Computed values

Calculations on cubic Zr-Ag-Zn compound ZrAgZn₂ (Fm-3m, cubic) with PBEsol yield a minimum optical phonon frequency ω_min at the Γ point (imaginary modes negative) of 127.9 1/cm, a reflectance at 589 nm of 47.95 %, an index of refraction at 589 nm of 2.991, an extinction coefficient k at 589 nm of 2.656, an index of refraction at 193 nm of 1.590 and an extinction coefficient k at 193 nm of 2.498.

With PBEsol, we obtain for orthorhombic LuFeSi (lutetium iron silicide) (Cmcm, orthorhombic) (remark: without LO-TO splitting) a highest Γ-point phonon frequency of 359 1/cm.

With evGW0@PBEsol, we obtain for cubic Cs₂InBiI₆ (cesium indium bismuth iodide) (Fm-3m, cubic) (+3% equibiaxial strain in (111), other strain components zero) a theoretical VBM–CBM gap of 1.36 eV.

Calculations on orthorhombic Ba₂BiO₉Pb₂Sc (Cmmm, orthorhombic) (in the unit cell of Ba₂ScBiTi₂O₉) with HSE06 yield a theoretical minimum direct band gap of 3.357 eV.

With PBEsol, we obtain for orthorhombic Al₄SSe₄Te (Pmm2, orthorhombic) (-1.5% (100) biaxial strain) an electron effective mass m* of 0.31 m_e.

Calculations on triclinic C₇H₆N₄Se (P-1, triclinic) with rVV10 yield an enthalpy of formation of 0.09 eV/atom.

With r2SCAN, we obtain for orthorhombic AsBi₆PSc₈ (Immm, orthorhombic) (+0.5% (100) biaxial strain) a first-shell Bi bond distance (max.) of 3.120 Å and a lattice strain Δd/d0 of the (100) planes of -0.364 %.

Calculations on NaLi2CrO4 (I-42m) with PET-OMat-S (machine-learned potential) yield a V/N of 11.8 Å³/atom.